Mo2GaB in P63/mmc by r2SCAN → unscreened intraband plasma energy 4.09 eV, minimum Drude plasma frequency over polarization directions 3.40 eV, lowest plasmon energy 21.76 eV, solar-weighted absorptance of an optically thick sample 50 %, daylight transmittance of a 10 nm film 28 %, width of the hyperbolic region 0.01 eV
Au7Al3 in P6_3mc, No. 186 by r2SCAN → mean Bader charge on gold atoms -0.84 e, mean Bader charge on aluminum atoms 1.97 e